Ba2AgCuTe2F2 [P-4m2]
functional: HSE06
theoretical largest gap near E_F: 2.387 eV
theoretical HOMO-LUMO gap: 2.387 eV

CaMg5Pt6 [Cmmm]
functional: HSE06
theoretical band-gap energy: 0.0 eV

B8 AlP
functional: LDA
density of states within about 0.4 eV of the Fermi energy: 0.200 states/eV per atom

ordered AgCl0.5Br0.5 [Fmm2]
functional: PBEsol
theoretical direct band gap: 1.202 eV